* InGa₃AlSb₅ in R3m: HISS conduction-band effective mass 0.06 m₀
* YSbV₂O₈ in I-4m2: PET-OMat-S (machine-learned potential) (remark: without LO-TO splitting) highest phonon wavenumber at q = 0 (without LO–TO splitting) 849 1/cm
* stannite Cu₂CdGeS₄: DFT (LDA) conduction-band effective mass 0.07 m₀
* Sc₂SbAsSe₆ in Pm: DFT (LDA) hole conductivity effective mass (directional harmonic mean) 0.422 m₀
* Cd5SeTe4 in R3m, -2% biaxial strain in the (0001) plane: PET-OMat-S (machine-learned potential) volume 34.2 Å^3/atom
* YTiNbIr₂ in I-4m2: PBEsol+SOC calculated energy band gap 0.00 eV
* Pd₂CoNi in C2/m: DFT-PBEsol volume 12.7 Å^3/atom
* GdScO₂ in R-3m: SevenNet-l3i5 (machine-learned potential) formation energy per atom -2.90 eV per atom
* Cs₃KAu₂As₂ in Pm: DFT-PBEsol hole conductivity effective mass (directional harmonic mean) 1.464 m₀, arithmetic mean of the Voigt and Reuss shear moduli 7.11 GPa, Young's modulus (Voigt–Reuss–Hill average) 18.91 GPa, largest normal-mode wavenumber at the simulation cell's Brillouin-zone center 209.1 1/cm, ν (Hill average) 0.330, speed of sound (longitudinal, polycrystalline) 2.153 km s⁻¹
* hcp Ir, (11-20) biaxial strain, ε = +3.6%: DFT (r2SCAN) minimum optical phonon frequency ω_min at the Γ point (imaginary modes negative) 99.23 1/cm
* Rb₂MgZn₂Se₄ in C2/m: r²SCAN+D4 ⟨ε∞⟩ 4.714, n_avg (long-wavelength limit, mean over directions) 2.171
* W2CrSi2C5 in P3m1, on the lattice of W2HfSi2C5: BLYP calculated energy band gap 0.00 eV
* Ti₆O in P-31m, biaxially strained by +2% in the (11-20) plane, cell otherwise fixed: hybrid DFT (HSE06) (remark: without LO-TO splitting) highest phonon wavenumber at q = 0 (without LO–TO splitting) 480 1/cm
* Tl₃VSe₄ in I-43m: DFT-PBEsol largest normal-mode wavenumber at the simulation cell's Brillouin-zone center 373.1 1/cm
* BaRh2Sn2 in I4/mmm: SevenNet-l3i5 (machine-learned potential) arithmetic mean of the Voigt and Reuss shear moduli 12.65 GPa, Young's modulus (Voigt–Reuss–Hill average) 35.18 GPa, C11 88.27 GPa, C12 35.82 GPa, C13 47.64 GPa, C33 54.72 GPa
* C54 TiSi₂, (001) biaxial strain, ε = -2.4%: DFT (LDA) calculated energy band gap 0.00 eV [lab value: unstrained TiSi2 (face-centred orthorhombic, Fddd): band gap = 0 eV (a metal, no gap)]